Compound	Functional	Remark	Result
Mn grain-boundary diffusion in the Σ = 11 (113)[1-10] symmetric tilt GB of FCC Rh	PBEsol	the same calculation in r2SCAN missed its lab check	activation energy for diffusion along [1-10] (including any defect formation energy) 2.63 eV; activation energy for diffusion along [33-2] (including any defect formation energy) 3.47 eV; change in diffusion activation energy from bulk to boundary (direction of lowest activation energy) -1.27 eV; activation enthalpy of s·δ·Dgb relative to volume diffusion, lowest-energy direction -1.32 eV
diffusion of Y through the fcc Ir lattice	r2SCAN	this method missed its lab check	activation energy for diffusion (including any defect formation energy) 3.69 eV